hexagonal ZnTe (P6_422, hexagonal), (10-11) face / r2SCAN+rVV10 / surface energy γ 0.47 J/m^2 [experiment: ZnTe (F-43m): surface energy = 0.56 J/m² ((110) face, fracture energy, fracture experiments)]
orthorhombic Ta2Sc5B12 (Immm, orthorhombic), (116) face / DFT-r2SCAN / surface energy γ 2.65 J/m^2
monoclinic CuLaO3 (P2_1/c, monoclinic), (10-1) face / r2SCAN+U / surface energy γ 0.85 J/m^2
hexagonal BiSn2Rh3 (P-62m, hexagonal), (20-21) face / DFT-r2SCAN / surface energy γ 1.29 J/m^2
tetragonal WFe2O6 (P4_2/mnm, tetragonal), (101) face / r2SCAN+U / surface energy γ 1.05 J/m^2
orthorhombic ScO (Pmmn, orthorhombic), (031) face / DFT-r2SCAN / surface energy γ 0.98 J/m^2
BaMgPt2O6 (Cmcm), (001) surface / DFT-r2SCAN (remark: may be polar) / surface energy γ 1.55 J/m^2
Li2MgSnTe4 (I-4), (101) surface / r2SCAN+rVV10 (remark: may be polar) / surface energy γ 0.45 J/m^2
tetragonal GaIn4N5 (I-4, tetragonal), (121) face / DFT-r2SCAN (remark: may be polar) / surface energy γ 2.23 J/m^2
Cs2SnBr2F2 (Pnma), (010) surface / r2SCAN+rVV10 / surface energy γ 0.14 J/m^2
fergusonite LaNbO4 (C2/c), (010) surface / DFT-r2SCAN / surface energy γ 0.70 J/m^2
PdZn3 (I4/mmm), (111) surface / DFT-r2SCAN / surface energy γ 1.27 J/m^2
tetragonal Cd2Cs4GeSiTe8 (P-42m, tetragonal), (211) face / r2SCAN+rVV10 / surface energy γ 0.32 J/m^2
cubic CuLiSb (F-43m, cubic), (110) face / DFT-r2SCAN / surface energy γ 0.82 J/m^2
rhombohedral Mg2GeTa2O9 (R3c, rhombohedral), (01-12) face / DFT-r2SCAN / surface energy γ 1.44 J/m^2
cubic Pb3Lu (Pm-3m, cubic), (111) face / DFT-r2SCAN / surface energy γ 0.38 J/m^2